Computed values

Mg2Bi (space group P-6m2) | DFT-LDA | minimum optical phonon frequency ω_min at the Γ point (imaginary modes negative): -45.70 cm⁻¹
Fe3PtNi8 (space group Pmmm), ε_biax = +3% in the (001) plane, all other strains zero | GGA-PBEsol | avg. NN distance r_NN: 2.514 Å | distance from platinum to the closest atom in its first coordination shell: 2.581 Å | distance from Pt to its farthest first-shell neighbor: 2.609 Å
zirconium tetrachloride (ZrCl4) (space group P2/c) | rev-vdW-DF2 | computed min. direct gap: 3.452 eV
MgGePBi (space group R3m), +1.6% axial strain in the [1-100] direction | PBE+SOC | mean Fermi velocity ⟨v_F⟩: 6.625 10⁵ m/s
Cu2FeSiTe4 (space group Fmm2), (001) in-plane biaxial strain of -1.6% | GGA-PBEsol | net magnetization: 0.00 μ_B/atom
beta-tin nitride, (0001) in-plane biaxial strain of -2% | HSEsol | computed min. direct gap: 1.476 eV; vs observed: unstrained Sn3N4 (γ, spinel, Fd-3m): band gap = 1.55 eV
CsRbPtCl3Br3 (space group R3m) | GGA-PBE | elastic stiffness c33: 16.31 GPa | elastic stiffness c44: 4.47 GPa
tungsten ditelluride (WTe2), sheet, in-plane strain: +3%, biaxial | MACE-MPA-0 (machine-learned potential) | minimum optical phonon frequency ω_min at the Γ point (imaginary modes negative): 109.2 cm⁻¹